Calculated properties

Task: estimate the r²SCAN result for P substituting for Se in ZrGaSe (P4/nmm) (1 in 8).
Answer: substitution energy 0.7 eV

Task: estimate the rev-vdW-DF2 result for Se-site Sb in NbMoS3Se (P1) (1 in 6) (remark: doubtful: it includes the strain energy of another functional's geometry).
Answer: substitution energy 1.6 eV

Task: estimate the MACE-MPA-0 (machine-learned potential) result for Zn substituting for Ge in CaGeO3 perovskite (Pnma) (1 in 8).
Answer: substitution energy 2.9 eV

Q: What does LDA give for Ni substituting for Co in V6RuCo (Pm-3) (1 in 4) (remark: doubtful: it includes the strain energy of another functional's geometry)?
A: The substitution energy is 0.2 eV.

Task: estimate the TM result for Zn substituting for Si (site 1 of 3) in open-framework Si (Si24) (Cmcm) (1 in 60) (remark: doubtful: it includes the strain energy of another functional's geometry).
Answer: substitution energy 2.2 eV

Task: estimate the GGA-PBEsol result for Bi-site In (7-fold site) in bismuth orthoniobate (P-1) (1 in 4).
Answer: substitution energy -0.4 eV

Task: estimate the AM05 result for Sb-site Si in ordered Na2AgP0.5Sb0.5 (Amm2) (1 in 4) (remark: doubtful: it includes the strain energy of another functional's geometry).
Answer: substitution energy 1.9 eV

Task: estimate the r²SCAN+D3(BJ) result for I-site Se in PoSbI (C2/m) (1 in 12).
Answer: substitution energy 1.2 eV